Computed values

crystal, symmetry, case, method, remark, surface energy γ [J m-2]
(100) Ni5LaGe2 surface, Immm, spin-unpolarized, r²SCAN, -, 1.4
(210) CdCa3Te4 surface, P-43m, -, r²SCAN, -, 0.4
Lu4Hf3O12, P-1, (10-4) surface, r²SCAN, -, 1.1
(201) V3Sc2O8 surface, C2, -, r²SCAN, may be polar, 1.0
(110) Zn3K2O4 surface, C2/c, -, r²SCAN, -, 0.5
Ba3TeO4Br2, Amm2, (001) surface, r²SCAN, may be polar, 0.5
(001) Y4Ge2N surface, I4/mmm, -, r²SCAN, -, 0.9
(023) Ir2Co13 surface, P-1, -, r²SCAN, -, 2.3
Sn3WO6, C2/c, (001) surface, r2SCAN+rVV10, -, 0.3
fergusonite LaNbO4, C2/c, (24-1) surface, r2SCAN+rVV10, -, 1.2
(100) spinel Co2ZnO4 surface, -, spin-unpolarized, r2SCAN+U, -, 2.0
Si2Te3, P-31m, (10-13) surface, r2SCAN+rVV10, -, 0.3
SrCaPrSbO6, P-1, (-112) surface, r²SCAN, -, 1.1
(010) fergusonite NbYO4 surface, -, -, r²SCAN, -, 0.8
LiBiO3, Pccn, (011) surface, r²SCAN, -, 1.3
ScMg3Rh4, R-3m, (01-18) surface, r²SCAN, -, 1.8
(11-21) Rh6MgP4 surface, P-6m2, -, r²SCAN, -, 1.5
(001) MoYO3 surface, Pnma, -, r2SCAN+U, -, 1.7
(210) GaIn3P4 surface, P-43m, -, r²SCAN, -, 1.0
CaMg4Zn, Pmma, (101) surface, GGA-PBEsol, -, 0.8
(101) ZnPt4Sr2Si3 surface, P-4m2, -, r²SCAN, -, 1.1
(130) In2Th3C surface, Cmmm, -, r²SCAN, -, 1.1
(20-21) InSc2S surface, P63/mmc, -, r²SCAN, -, 1.0
(110) RuSi2 surface, Cmce, -, GGA-PBEsol, -, 1.7